DFT results

## an O vacancy near the interface of HfO2/SiO2 on Si(001) (model 2), 2.8 Å into the amorphous SiO2 from interface 3, the second interface of SiO2 with HfO2, at a site bonded to 2 Si
HSE06 results
remark: one site in one model; one charge is only metastable; not converged with the cell's size; this method missed its lab check
transition level above valence band of Si (+2/0): -0.65 eV
transition level below conduction band of Si (+2/0): 1.77 eV
transition level above valence band of amorphous HfO2 (+2/0): 2.10 eV
transition level below conduction band of amorphous HfO2 (+2/0): 3.45 eV
transition level above valence band of amorphous SiO2 (+2/0): 3.00 eV
transition level below conduction band of amorphous SiO2 (+2/0): 4.47 eV